LAK with a full core hole on r²SCAN geometries predicts that an O atom (neighbours Ga at 1.92 Å (which has 4 O), Ga at 1.94 Å (4 O), Zn at 2.00 Å (3 O), Zn at 2.34 Å (4 O); 2.68 Å from the defect) at an O vacancy (charge 0; the missing O was bonded to 2 In and 2 Zn; nearest metals In at 1.7 Å, Zn at 1.9 Å, In at 2.1 Å, Zn at 2.1 Å and Ga at 3.4 Å) in low-density amorphous InGaZnO₄ (5.24 g/cm³) (spectral broadening 1 eV, measured ZnO peak used as the energy calibration standard) (remark: not checked against measurements; a learned potential made the glass) has an O K-edge XAS peak cross-section (1st of 2 peaks) of 1.37 Mb and an O K-edge XAS intensity at the top of peak 2 of 2 (as a cross section) of 0.56 Mb.